DFT results

Ba2SrIn (P4mm) was studied in PET-OMAD-S (machine-learned potential), where its V/N equals 45.6 Å3/atom.
Hf3S2 (No. 139) was studied in r2SCAN+D3(BJ), where its V/N equals 18.4 Å3/atom.
Within vdW-DF-C09, PtNiSi (No. 156) is found to have a V/N of 13.3 Å3/atom.
Ta8MnMo (P-1) was studied in GGA-PBEsol, where its V/N equals 16.7 Å3/atom.
Within MACE-MPA-0 (machine-learned potential), Y2PdAg (No. 123) is found to have a V/N of 23.1 Å3/atom.
Cd2HgZnSe4 (I-4) was studied in GGA-PBEsol, where its V/N equals 26.7 Å3/atom.
Mo2Ru2CN (No. 6) was studied in HISS, where its V/N equals 11.1 Å3/atom.
CsRbHgTe (No. 216) was studied in SCAN, where its V/N equals 42.5 Å3/atom.